First-principles data

At the binary-encounter-Bethe (BEB) theory on Hartree-Fock orbitals with an ωB97M-V threshold level, gaseous Ta(O)Me3 (name: trimethyloxotantalum) (remark: not checked against measurements; Hartree-Fock's electronic state may differ from DFT's) shows an electron-impact ionization rate coefficient (Maxwellian electrons, kT = 2 eV) of 2.6e-16 m³/s, an electron-impact ionization rate coefficient (Maxwellian electrons, kT = 3 eV) of 2.4e-15 m³/s, an electron-impact ionization rate coefficient (Maxwellian electrons, kT = 5 eV) of 1.7e-14 m³/s and an electron-impact ionization rate coefficient (Maxwellian electrons, kT = 10 eV) of 9.6e-14 m³/s.

According to binary-encounter-Bethe (BEB) theory on Hartree-Fock orbitals with an ωB97M-V threshold, gaseous SnH3 (name: tin trihydride) (remark: not checked against measurements) has an electron-impact ionization rate coefficient (Maxwellian electrons, kT = 2 eV) of 3.9e-16 m³/s, an electron-impact ionization rate coefficient (Maxwellian electrons, kT = 3 eV) of 2.4e-15 m³/s, an electron-impact ionization rate coefficient (Maxwellian electrons, kT = 5 eV) of 1.3e-14 m³/s and an electron-impact ionization rate coefficient (Maxwellian electrons, kT = 10 eV) of 5.3e-14 m³/s.

At the binary-encounter-Bethe (BEB) theory on Hartree-Fock orbitals with an ωB97M-V threshold level, gaseous ZrCl3(dmp) (name: trichloro(3-dimethylaminopropyl)zirconium) (remark: not checked against measurements; Hartree-Fock's electronic state may differ from DFT's) shows an electron-impact ionization rate coefficient (Maxwellian electrons, kT = 2 eV) of 4.8e-16 m³/s, an electron-impact ionization rate coefficient (Maxwellian electrons, kT = 3 eV) of 4.4e-15 m³/s, an electron-impact ionization rate coefficient (Maxwellian electrons, kT = 5 eV) of 3.2e-14 m³/s and an electron-impact ionization rate coefficient (Maxwellian electrons, kT = 10 eV) of 1.8e-13 m³/s.

At the binary-encounter-Bethe (BEB) theory on Hartree-Fock orbitals with an ωB97M-V threshold level, gaseous SiF3(NEt2) (name: (diethylamino)trifluorosilane) (remark: not checked against measurements) shows an electron-impact ionization rate coefficient (Maxwellian electrons, kT = 2 eV) of 2.1e-16 m³/s, an electron-impact ionization rate coefficient (Maxwellian electrons, kT = 3 eV) of 1.8e-15 m³/s, an electron-impact ionization rate coefficient (Maxwellian electrons, kT = 5 eV) of 1.4e-14 m³/s and an electron-impact ionization rate coefficient (Maxwellian electrons, kT = 10 eV) of 8.8e-14 m³/s.

According to binary-encounter-Bethe (BEB) theory on Hartree-Fock orbitals with an ωB97M-V threshold, gaseous SiI (name: iodosilylidyne radical) (remark: not checked against measurements) has an electron-impact ionization rate coefficient (Maxwellian electrons, kT = 2 eV) of 1e-15 m³/s, an electron-impact ionization rate coefficient (Maxwellian electrons, kT = 3 eV) of 5.5e-15 m³/s, an electron-impact ionization rate coefficient (Maxwellian electrons, kT = 5 eV) of 2.5e-14 m³/s and an electron-impact ionization rate coefficient (Maxwellian electrons, kT = 10 eV) of 9.7e-14 m³/s.

At the binary-encounter-Bethe (BEB) theory on Hartree-Fock orbitals with an ωB97M-V threshold level, gaseous SiH3(CH2SiMe3) (name: (trimethylsilylmethyl)silane) (remark: not checked against measurements) shows an electron-impact ionization rate coefficient (Maxwellian electrons, kT = 2 eV) of 3.1e-16 m³/s, an electron-impact ionization rate coefficient (Maxwellian electrons, kT = 3 eV) of 3e-15 m³/s, an electron-impact ionization rate coefficient (Maxwellian electrons, kT = 5 eV) of 2.3e-14 m³/s and an electron-impact ionization rate coefficient (Maxwellian electrons, kT = 10 eV) of 1.3e-13 m³/s.

At the binary-encounter-Bethe (BEB) theory on Hartree-Fock orbitals with an ωB97M-V threshold level, gaseous Ta(OMe) (name: methoxotantalum) (remark: not checked against measurements; Hartree-Fock's electronic state may differ from DFT's) shows an electron-impact ionization rate coefficient (Maxwellian electrons, kT = 2 eV) of 1.6e-15 m³/s, an electron-impact ionization rate coefficient (Maxwellian electrons, kT = 3 eV) of 7.1e-15 m³/s, an electron-impact ionization rate coefficient (Maxwellian electrons, kT = 5 eV) of 2.8e-14 m³/s and an electron-impact ionization rate coefficient (Maxwellian electrons, kT = 10 eV) of 9.9e-14 m³/s.

According to binary-encounter-Bethe (BEB) theory on Hartree-Fock orbitals with an ωB97M-V threshold, gaseous B(SiCl3)Cl2 (name: dichloro(trichlorosilyl)borane) (remark: not checked against measurements) has an electron-impact ionization rate coefficient (Maxwellian electrons, kT = 2 eV) of 2.3e-16 m³/s, an electron-impact ionization rate coefficient (Maxwellian electrons, kT = 3 eV) of 2.5e-15 m³/s, an electron-impact ionization rate coefficient (Maxwellian electrons, kT = 5 eV) of 2e-14 m³/s and an electron-impact ionization rate coefficient (Maxwellian electrons, kT = 10 eV) of 1.2e-13 m³/s.

At the binary-encounter-Bethe (BEB) theory on Hartree-Fock orbitals with an ωB97M-V threshold level, gaseous TiH3Cl (name: chlorotrihydridotitanium) (remark: not checked against measurements; Hartree-Fock's electronic state may differ from DFT's) shows an electron-impact ionization rate coefficient (Maxwellian electrons, kT = 2 eV) of 1.4e-16 m³/s, an electron-impact ionization rate coefficient (Maxwellian electrons, kT = 3 eV) of 1.5e-15 m³/s, an electron-impact ionization rate coefficient (Maxwellian electrons, kT = 5 eV) of 1.1e-14 m³/s and an electron-impact ionization rate coefficient (Maxwellian electrons, kT = 10 eV) of 5.8e-14 m³/s.

According to binary-encounter-Bethe (BEB) theory on Hartree-Fock orbitals with an ωB97M-V threshold, gaseous Sn(NH2)2 (name: diamidotin) (remark: not checked against measurements) has an electron-impact ionization rate coefficient (Maxwellian electrons, kT = 2 eV) of 4.9e-16 m³/s, an electron-impact ionization rate coefficient (Maxwellian electrons, kT = 3 eV) of 3.3e-15 m³/s, an electron-impact ionization rate coefficient (Maxwellian electrons, kT = 5 eV) of 1.7e-14 m³/s and an electron-impact ionization rate coefficient (Maxwellian electrons, kT = 10 eV) of 7.7e-14 m³/s.

According to binary-encounter-Bethe (BEB) theory on Hartree-Fock orbitals with an ωB97M-V threshold, gaseous AgBr (name: silver monobromide) (remark: not checked against measurements; its ionization threshold is unsure; Hartree-Fock's electronic state may differ from DFT's) has an electron-impact ionization rate coefficient (Maxwellian electrons, kT = 2 eV) of 6e-16 m³/s, an electron-impact ionization rate coefficient (Maxwellian electrons, kT = 3 eV) of 3.9e-15 m³/s, an electron-impact ionization rate coefficient (Maxwellian electrons, kT = 5 eV) of 2e-14 m³/s and an electron-impact ionization rate coefficient (Maxwellian electrons, kT = 10 eV) of 8.6e-14 m³/s.

According to binary-encounter-Bethe (BEB) theory on Hartree-Fock orbitals with an ωB97M-V threshold, gaseous SnF(NH2)3 (name: triamidofluorotin) (remark: not checked against measurements) has an electron-impact ionization rate coefficient (Maxwellian electrons, kT = 2 eV) of 2.3e-16 m³/s, an electron-impact ionization rate coefficient (Maxwellian electrons, kT = 3 eV) of 2e-15 m³/s, an electron-impact ionization rate coefficient (Maxwellian electrons, kT = 5 eV) of 1.3e-14 m³/s and an electron-impact ionization rate coefficient (Maxwellian electrons, kT = 10 eV) of 7.3e-14 m³/s.

At the binary-encounter-Bethe (BEB) theory on Hartree-Fock orbitals with an ωB97M-V threshold level, gaseous Se(SiMe3)Cl (name: chloro(trimethylsilyl)selenium) (remark: not checked against measurements) shows an electron-impact ionization rate coefficient (Maxwellian electrons, kT = 2 eV) of 6e-16 m³/s, an electron-impact ionization rate coefficient (Maxwellian electrons, kT = 3 eV) of 4.4e-15 m³/s, an electron-impact ionization rate coefficient (Maxwellian electrons, kT = 5 eV) of 2.7e-14 m³/s and an electron-impact ionization rate coefficient (Maxwellian electrons, kT = 10 eV) of 1.4e-13 m³/s.

According to binary-encounter-Bethe (BEB) theory on Hartree-Fock orbitals with an ωB97M-V threshold, gaseous MeNHNH2 (name: methylhydrazine) (remark: not checked against measurements) has an electron-impact ionization rate coefficient (Maxwellian electrons, kT = 2 eV) of 2e-16 m³/s, an electron-impact ionization rate coefficient (Maxwellian electrons, kT = 3 eV) of 1.5e-15 m³/s, an electron-impact ionization rate coefficient (Maxwellian electrons, kT = 5 eV) of 9.4e-15 m³/s and an electron-impact ionization rate coefficient (Maxwellian electrons, kT = 10 eV) of 5e-14 m³/s.

At the binary-encounter-Bethe (BEB) theory on Hartree-Fock orbitals with an ωB97M-V threshold level, gaseous ScCl3(SMe2) (name: trichloro(dimethyl sulfide)scandium) (remark: not checked against measurements; Hartree-Fock's electronic state may differ from DFT's) shows an electron-impact ionization rate coefficient (Maxwellian electrons, kT = 2 eV) of 3.3e-16 m³/s, an electron-impact ionization rate coefficient (Maxwellian electrons, kT = 3 eV) of 3.4e-15 m³/s, an electron-impact ionization rate coefficient (Maxwellian electrons, kT = 5 eV) of 2.6e-14 m³/s and an electron-impact ionization rate coefficient (Maxwellian electrons, kT = 10 eV) of 1.4e-13 m³/s.

According to binary-encounter-Bethe (BEB) theory on Hartree-Fock orbitals with an ωB97M-V threshold, gaseous SiMe2(tBu) (name: (tert-butyl)dimethylsilicon) (remark: not checked against measurements) has an electron-impact ionization rate coefficient (Maxwellian electrons, kT = 2 eV) of 8.8e-16 m³/s, an electron-impact ionization rate coefficient (Maxwellian electrons, kT = 3 eV) of 5.1e-15 m³/s, an electron-impact ionization rate coefficient (Maxwellian electrons, kT = 5 eV) of 2.8e-14 m³/s and an electron-impact ionization rate coefficient (Maxwellian electrons, kT = 10 eV) of 1.4e-13 m³/s.

According to binary-encounter-Bethe (BEB) theory on Hartree-Fock orbitals with an ωB97M-V threshold, gaseous Si(iPr)F2 (name: difluoro(isopropyl)silicon) (remark: not checked against measurements) has an electron-impact ionization rate coefficient (Maxwellian electrons, kT = 2 eV) of 2.5e-16 m³/s, an electron-impact ionization rate coefficient (Maxwellian electrons, kT = 3 eV) of 1.8e-15 m³/s, an electron-impact ionization rate coefficient (Maxwellian electrons, kT = 5 eV) of 1.2e-14 m³/s and an electron-impact ionization rate coefficient (Maxwellian electrons, kT = 10 eV) of 7e-14 m³/s.

At the binary-encounter-Bethe (BEB) theory on Hartree-Fock orbitals with an ωB97M-V threshold level, gaseous Se(vinyl)Cl (name: chloro(vinyl)selenium) (remark: not checked against measurements) shows an electron-impact ionization rate coefficient (Maxwellian electrons, kT = 2 eV) of 4.7e-16 m³/s, an electron-impact ionization rate coefficient (Maxwellian electrons, kT = 3 eV) of 3.2e-15 m³/s, an electron-impact ionization rate coefficient (Maxwellian electrons, kT = 5 eV) of 1.9e-14 m³/s and an electron-impact ionization rate coefficient (Maxwellian electrons, kT = 10 eV) of 8.9e-14 m³/s.

At the binary-encounter-Bethe (BEB) theory on Hartree-Fock orbitals with an ωB97M-V threshold level, gaseous TeCl(NCO) (name: chloro(isocyanato)tellurium) (remark: not checked against measurements) shows an electron-impact ionization rate coefficient (Maxwellian electrons, kT = 2 eV) of 4.1e-16 m³/s, an electron-impact ionization rate coefficient (Maxwellian electrons, kT = 3 eV) of 2.8e-15 m³/s, an electron-impact ionization rate coefficient (Maxwellian electrons, kT = 5 eV) of 1.6e-14 m³/s and an electron-impact ionization rate coefficient (Maxwellian electrons, kT = 10 eV) of 8e-14 m³/s.

At the binary-encounter-Bethe (BEB) theory on Hartree-Fock orbitals with an ωB97M-V threshold level, gaseous HfCl4(NH3) (name: amminetetrachlorohafnium) (remark: not checked against measurements; Hartree-Fock's electronic state may differ from DFT's) shows an electron-impact ionization rate coefficient (Maxwellian electrons, kT = 2 eV) of 2.8e-16 m³/s, an electron-impact ionization rate coefficient (Maxwellian electrons, kT = 3 eV) of 3e-15 m³/s, an electron-impact ionization rate coefficient (Maxwellian electrons, kT = 5 eV) of 2.2e-14 m³/s and an electron-impact ionization rate coefficient (Maxwellian electrons, kT = 10 eV) of 1.3e-13 m³/s.

At the binary-encounter-Bethe (BEB) theory on Hartree-Fock orbitals with an ωB97M-V threshold level, gaseous Ga(allyl) (name: (allyl)gallium) (remark: not checked against measurements) shows an electron-impact ionization rate coefficient (Maxwellian electrons, kT = 2 eV) of 8.7e-16 m³/s, an electron-impact ionization rate coefficient (Maxwellian electrons, kT = 3 eV) of 4.8e-15 m³/s, an electron-impact ionization rate coefficient (Maxwellian electrons, kT = 5 eV) of 2.3e-14 m³/s and an electron-impact ionization rate coefficient (Maxwellian electrons, kT = 10 eV) of 9.3e-14 m³/s.

At the binary-encounter-Bethe (BEB) theory on Hartree-Fock orbitals with an ωB97M-V threshold level, gaseous SiH2Et (name: ethyldihydridosilicon) (remark: not checked against measurements) shows an electron-impact ionization rate coefficient (Maxwellian electrons, kT = 2 eV) of 4.4e-16 m³/s, an electron-impact ionization rate coefficient (Maxwellian electrons, kT = 3 eV) of 2.7e-15 m³/s, an electron-impact ionization rate coefficient (Maxwellian electrons, kT = 5 eV) of 1.5e-14 m³/s and an electron-impact ionization rate coefficient (Maxwellian electrons, kT = 10 eV) of 7.4e-14 m³/s.

At the binary-encounter-Bethe (BEB) theory on Hartree-Fock orbitals with an ωB97M-V threshold level, gaseous ZrF4(PH3) (name: tetrafluoro(phosphine)zirconium) (remark: not checked against measurements; Hartree-Fock's electronic state may differ from DFT's) shows an electron-impact ionization rate coefficient (Maxwellian electrons, kT = 2 eV) of 6.2e-17 m³/s, an electron-impact ionization rate coefficient (Maxwellian electrons, kT = 3 eV) of 7.5e-16 m³/s, an electron-impact ionization rate coefficient (Maxwellian electrons, kT = 5 eV) of 7.2e-15 m³/s and an electron-impact ionization rate coefficient (Maxwellian electrons, kT = 10 eV) of 5.1e-14 m³/s.

At the binary-encounter-Bethe (BEB) theory on Hartree-Fock orbitals with an ωB97M-V threshold level, gaseous CoBr(CO) (name: bromo(carbonyl)cobalt) (remark: not checked against measurements; Hartree-Fock's electronic state may differ from DFT's) shows an electron-impact ionization rate coefficient (Maxwellian electrons, kT = 2 eV) of 3.9e-16 m³/s, an electron-impact ionization rate coefficient (Maxwellian electrons, kT = 3 eV) of 2.7e-15 m³/s, an electron-impact ionization rate coefficient (Maxwellian electrons, kT = 5 eV) of 1.5e-14 m³/s and an electron-impact ionization rate coefficient (Maxwellian electrons, kT = 10 eV) of 7.1e-14 m³/s.

At the binary-encounter-Bethe (BEB) theory on Hartree-Fock orbitals with an ωB97M-V threshold level, gaseous HfI(NMe2) (name: (dimethylamido)iodohafnium) (remark: not checked against measurements; Hartree-Fock's electronic state may differ from DFT's) shows an electron-impact ionization rate coefficient (Maxwellian electrons, kT = 2 eV) of 1.6e-15 m³/s, an electron-impact ionization rate coefficient (Maxwellian electrons, kT = 3 eV) of 8.5e-15 m³/s, an electron-impact ionization rate coefficient (Maxwellian electrons, kT = 5 eV) of 3.9e-14 m³/s and an electron-impact ionization rate coefficient (Maxwellian electrons, kT = 10 eV) of 1.6e-13 m³/s.

According to binary-encounter-Bethe (BEB) theory on Hartree-Fock orbitals with an ωB97M-V threshold, gaseous SnH(CF3) (name: hydrido(trifluoromethyl)tin) (remark: not checked against measurements) has an electron-impact ionization rate coefficient (Maxwellian electrons, kT = 2 eV) of 2.6e-16 m³/s, an electron-impact ionization rate coefficient (Maxwellian electrons, kT = 3 eV) of 1.8e-15 m³/s, an electron-impact ionization rate coefficient (Maxwellian electrons, kT = 5 eV) of 1.1e-14 m³/s and an electron-impact ionization rate coefficient (Maxwellian electrons, kT = 10 eV) of 5.3e-14 m³/s.

According to binary-encounter-Bethe (BEB) theory on Hartree-Fock orbitals with an ωB97M-V threshold, gaseous AlPhCl (name: chloro(phenyl)aluminium) (remark: not checked against measurements) has an electron-impact ionization rate coefficient (Maxwellian electrons, kT = 2 eV) of 8.6e-16 m³/s, an electron-impact ionization rate coefficient (Maxwellian electrons, kT = 3 eV) of 5.4e-15 m³/s, an electron-impact ionization rate coefficient (Maxwellian electrons, kT = 5 eV) of 3e-14 m³/s and an electron-impact ionization rate coefficient (Maxwellian electrons, kT = 10 eV) of 1.4e-13 m³/s.

At the binary-encounter-Bethe (BEB) theory on Hartree-Fock orbitals with an ωB97M-V threshold level, gaseous Ru(NH3) (name: ammineruthenium) (remark: not checked against measurements; Hartree-Fock's electronic state may differ from DFT's; a ground state's spin is unsure) shows an electron-impact ionization rate coefficient (Maxwellian electrons, kT = 2 eV) of 3.1e-15 m³/s, an electron-impact ionization rate coefficient (Maxwellian electrons, kT = 3 eV) of 1.1e-14 m³/s, an electron-impact ionization rate coefficient (Maxwellian electrons, kT = 5 eV) of 3.5e-14 m³/s and an electron-impact ionization rate coefficient (Maxwellian electrons, kT = 10 eV) of 1.1e-13 m³/s.

At the binary-encounter-Bethe (BEB) theory on Hartree-Fock orbitals with an ωB97M-V threshold level, gaseous CrO2HEt (name: ethylhydridodioxochromium) (remark: not checked against measurements; its ionization threshold is unsure; Hartree-Fock's electronic state may differ from DFT's) shows an electron-impact ionization rate coefficient (Maxwellian electrons, kT = 2 eV) of 1.1e-16 m³/s, an electron-impact ionization rate coefficient (Maxwellian electrons, kT = 3 eV) of 1.2e-15 m³/s, an electron-impact ionization rate coefficient (Maxwellian electrons, kT = 5 eV) of 9.6e-15 m³/s and an electron-impact ionization rate coefficient (Maxwellian electrons, kT = 10 eV) of 6e-14 m³/s.

According to binary-encounter-Bethe (BEB) theory on Hartree-Fock orbitals with an ωB97M-V threshold, gaseous HfF(NMe2) (name: (dimethylamido)fluorohafnium) (remark: not checked against measurements; Hartree-Fock's electronic state may differ from DFT's) has an electron-impact ionization rate coefficient (Maxwellian electrons, kT = 2 eV) of 1.6e-15 m³/s, an electron-impact ionization rate coefficient (Maxwellian electrons, kT = 3 eV) of 7.3e-15 m³/s, an electron-impact ionization rate coefficient (Maxwellian electrons, kT = 5 eV) of 2.9e-14 m³/s and an electron-impact ionization rate coefficient (Maxwellian electrons, kT = 10 eV) of 1.1e-13 m³/s.

At the binary-encounter-Bethe (BEB) theory on Hartree-Fock orbitals with an ωB97M-V threshold level, gaseous CuH(vtms) (name: hydrido(vinyltrimethylsilane)copper) (remark: not checked against measurements; its ionization threshold is unsure; Hartree-Fock's electronic state may differ from DFT's) shows an electron-impact ionization rate coefficient (Maxwellian electrons, kT = 2 eV) of 4.9e-16 m³/s, an electron-impact ionization rate coefficient (Maxwellian electrons, kT = 3 eV) of 3.4e-15 m³/s, an electron-impact ionization rate coefficient (Maxwellian electrons, kT = 5 eV) of 2.2e-14 m³/s and an electron-impact ionization rate coefficient (Maxwellian electrons, kT = 10 eV) of 1.2e-13 m³/s.

According to binary-encounter-Bethe (BEB) theory on Hartree-Fock orbitals with an ωB97M-V threshold, gaseous AsBr3 (name: arsenic tribromide) (remark: not checked against measurements) has an electron-impact ionization rate coefficient (Maxwellian electrons, kT = 2 eV) of 4.2e-16 m³/s, an electron-impact ionization rate coefficient (Maxwellian electrons, kT = 3 eV) of 3.7e-15 m³/s, an electron-impact ionization rate coefficient (Maxwellian electrons, kT = 5 eV) of 2.4e-14 m³/s and an electron-impact ionization rate coefficient (Maxwellian electrons, kT = 10 eV) of 1.2e-13 m³/s.